DFT results

Within MACE-MPA-0 (machine-learned potential), rock-salt AgF (Fm-3m) (-0.5% biaxial strain in the (110) plane) is found to have an energy relative to the unstrained cell of -0.001 meV/atom and a mean in-plane stress, positive in tension of 0.002 GPa.
Within PBE+D3(BJ), GeF2 (Pnma) (+1.5% biaxial strain in the (010) plane) is found to have an energy relative to the unstrained cell of -0.171 meV/atom and a mean in-plane stress, positive in tension of 0.378 GPa.
AlB5N6 (P3m1) (-1% uniaxial strain along [1-100]) was studied in PET-OMat-S+D3(BJ) (machine-learned potential), where its energy relative to the unstrained cell equals 1.462 meV/atom and its uniaxial stress, positive in tension equals -7.129 GPa.
4H-ZnS (P63mc) (+1.5% biaxial strain in the (0001) plane, other dimensions held) was studied in DFT-LDA (remark: doubtful), where its energy relative to the unstrained cell equals 4.724 meV/atom.
Within PET-OMat-S (machine-learned potential), Al3PAs2 (I-4m2) (+1.2% uniaxial strain along [001]) is found to have an energy relative to the unstrained cell of 0.779 meV/atom and a uniaxial stress, positive in tension of 0.933 GPa.
Mg3CdZn2O6 (Cm) (-1.5% uniaxial strain along [010]) was studied in MACE-MPA-0 (machine-learned potential), where its energy relative to the unstrained cell equals 1.026 meV/atom and its uniaxial stress, positive in tension equals -1.713 GPa.
Pb3SnSe4 (P4/mmm) (+2.4% uniaxial strain along [110], other dimensions held) was studied in GFN1-xTB (tight binding), where its energy relative to the unstrained cell equals 12.23 meV/atom and its uniaxial stress, positive in tension equals 6.263 GPa.
Within GGA-PBEsol, W2Mo (Fmmm) (+1.5% uniaxial strain along [010]) (remark: doubtful) is found to have an energy relative to the unstrained cell of 4.198 meV/atom.
Within r²SCAN, cotunnite (PbCl2) (Pnma) (+4.5% biaxial strain in the (001) plane, other dimensions held) is found to have an energy relative to the unstrained cell of 18.67 meV/atom and a mean in-plane stress, positive in tension of 2.402 GPa.
Pd5Hg (P3m1) (-0.5% biaxial strain in the (11-20) plane) was studied in SevenNet-0 (machine-learned potential), where its energy relative to the unstrained cell equals 0.318 meV/atom and its mean in-plane stress, positive in tension equals -0.608 GPa.
A sheet of ZrSnTe4 (-1% biaxial strain in its plane) was studied in MACE-MPA-0 (machine-learned potential), where its energy relative to the unstrained cell equals 1.389 meV/atom and its mean in-plane stress, positive in tension equals -0.448 N/m.
Within r²SCAN, ZrSiO4 (F-43m) (-1% biaxial strain in the (110) plane) is found to have an energy relative to the unstrained cell of 1.593 meV/atom and a mean in-plane stress, positive in tension of -1.079 GPa.
Within GGA-PBEsol, α-quartz SiO2 (P3221) (+0.75% uniaxial strain along [0001]) is found to have an energy relative to the unstrained cell of 0.130 meV/atom and a uniaxial stress, positive in tension of 0.678 GPa.
Al2O3 (R-3) (-4.5% biaxial strain in the (0001) plane) was studied in rigid-ion Morse (force field), where its energy relative to the unstrained cell equals 76.22 meV/atom and its mean in-plane stress, positive in tension equals -33.73 GPa.
Within PET-OMAD-S (machine-learned potential), an atomically thin sheet of GeS (+2.4% uniaxial strain in its plane, at right angles to a shortest lattice vector, other dimensions held) is found to have an energy relative to the unstrained cell of 1.683 meV/atom and a uniaxial stress, positive in tension of 0.529 N/m.
CsI (Fm-3m) (-1.5% biaxial strain in the (001) plane) was studied in PBE+D3(BJ), where its energy relative to the unstrained cell equals 2.439 meV/atom and its mean in-plane stress, positive in tension equals -0.476 GPa.